- monoclinic hafnium tetrachloride (space group P2/c, no. 13), +2% biaxial strain in the (001) plane, other dimensions held: rev-vdW-DF2 me* 2.72 m_e
- CdI2-type silicon disulfide (space group P-3m1, no. 164), +6.75% shear strain between [0001] and [11-20]: rMS-RPBEl me* 0.38 m_e
- N (space group C2/c): DFT (LDA) me* 2.32 m_e
- PbCd2SSe2 (space group Cm), on the lattice of HgCd2SSe2: hybrid DFT (HSE06) me* 0.52 m_e
- rhombohedral BaReF6 (space group R-3m, no. 166): DFT-PBEsol me* 3.72 m_e
- orthorhombic SrCaPb (space group Pnma, no. 62), +3.6% shear strain between [010] and [001]: mBJ me* 0.28 m_e
- monoclinic antimony pentachloride (space group P21/c, no. 14): r²SCAN+D3(BJ) me* 1.07 m_e
- monoclinic Cd8SeS3Te4 (space group C2, no. 5), on the lattice of Hg8SeS3Te4: DFT-PBEsol me* 0.06 m_e
- monoclinic Nb3VS10 (space group Pm, no. 6): LAK (remark: doubtful) me* 1.46 m_e
- rhombohedral carbon disulfide (space group R-3c, no. 167): rev-vdW-DF2 me* 1.97 m_e
- zircon-type lutetium orthovanadate: DFT-PBEsol me* 1.09 m_e
- tetragonal Cs2InI5 (space group P4/mmm, no. 123): r²SCAN+SOC me* 0.44 m_e
- C4H11NO2 (space group P21/c), at 4.5 GPa: r²SCAN+D4 me* 1.18 m_e
- rhombohedral KBa2O6I (space group R-3, no. 148), +1.6% uniaxial strain along [11-20]: DFT (r2SCAN) me* 0.61 m_e
- monoclinic C18H16S2 (space group P21/c, no. 14), at 4.5 GPa: r²SCAN+rVV10 (remark: doubtful) me* 2.35 m_e
- rhombohedral magnesium cyanamide (space group R-3m, no. 166): vdW-DF-cx me* 0.96 m_e
- Mg2CdZnS4 (space group P3m1), +2.4% biaxial strain in the (0001) plane, other dimensions held: hybrid DFT (HSE06) me* 0.23 m_e
- triclinic C20H17ClN2O4 (space group P1, no. 1), at 4 GPa: MGGAC (remark: doubtful) me* 4.31 m_e
- face-centered cubic argon, at 2 GPa: rMGGAC me* 0.54 m_e; vs measured: Ar (solid, Fm-3m) at ambient pressure: electron mass 0.5 m_e (from Wannier series of Xe impurity, impurity exciton spectra)
- Pb3CdS4 (space group Imma): DFT-PBEsol (remark: doubtful) me* 0.25 m_e
- rhombohedral LaAlGa2O6 (space group R-3, no. 148): DFT (r2SCAN) me* 0.44 m_e
- monoclinic CuBSSe (space group Cc, no. 9), +1.6% biaxial strain in the (100) plane: DFT-PBEsol me* 0.43 m_e
- tetragonal PbZn4SSe4 (space group I-4m2, no. 119): DFT-PBEsol me* 0.46 m_e
- SrTiV2O8 (space group P-3m1), +2.4% biaxial strain in the (11-20) plane: DFT (r2SCAN) me* 1.10 m_e